DFT results

1. amorphous indium zinc oxide with an atomic In:Zn ratio of 1:3, Zn atom (bonded to 5 O; to 4 O without the defect; 3.35 Å from the defect) at interstitial H (charge -1; as H on metal; nearest metals Zn at 1.6 Å, Zn at 1.9 Å, In at 2.2 Å, Zn at 3.0 Å and Zn at 3.1 Å): HSE06 on r2SCAN geometries (remark: such values missed their lab check; a learned potential made the glass; usually not the lowest form at this charge; the sign means little, as η is near 1) QCC C_Q for Zn-67 -10.5 MHz
2. amorphous indium zinc oxide with an atomic In:Zn ratio of 1:5, Zn atom (bonded to 4 O; 2.51 Å from the defect) at two interstitial H from a split H2 (charge 0; as one H on metal and a hydroxyl; the metals nearest to either H are Zn at 1.6 Å, Zn at 2.4 Å, Zn at 2.5 Å, In at 2.6 Å and In at 2.7 Å): r2SCAN meta-GGA (remark: such values missed their lab check; a learned potential made the glass; includes a lasting rearrangement of the glass) QCC C_Q for Zn-67 11.2 MHz, η (EFG) 0.86
3. amorphous indium zinc oxide with an atomic In:Zn ratio of 1:2, Zn atom (bonded to 4 O; 3.98 Å from the defect) at an O vacancy holding two H (charge +2; as one H on metal and a hydroxyl; the missing O was bonded to 2 In and 1 Zn; nearest metals Zn at 1.9 Å, In at 2.0 Å, In at 2.0 Å, In at 3.2 Å and Zn at 3.9 Å): LAK on r2SCAN geometries (remark: such values missed their lab check; a learned potential made the glass) QCC C_Q for Zn-67 -17.9 MHz
4. amorphous gallium zinc oxide with an atomic Ga:Zn ratio of 1:2, Zn atom (bonded to 4 O; 3.24 Å from the defect) at an O vacancy holding two H (charge 0; as two H on metals; the missing O was bonded to 1 Ga and 3 Zn; nearest metals Ga at 1.8 Å, Zn at 2.1 Å, Zn at 2.2 Å, Zn at 3.1 Å and Zn at 3.2 Å): HSE06 on r2SCAN geometries (remark: such values missed their lab check; a learned potential made the glass; includes a lasting rearrangement of the glass) QCC C_Q for Zn-67 38.2 MHz